Formula, Space group, System, Theory, Result
MgSnO3, R3c, "Mg vacancy, in the growth that favours it most", r2SCAN with HSE06 band edges, formation energy with Fermi level in mid gap 4.01 eV
LaZnB₅O₁₀, "P2₁/c, #14", "(1 0 1̄) face, O termination above O, B (out of BO₂), 2 O (out of BO₂), O, B, BO, Zn, B and LaO₃, from the bulk band edges", hybrid DFT (HSE06), electron affinity 1.28 eV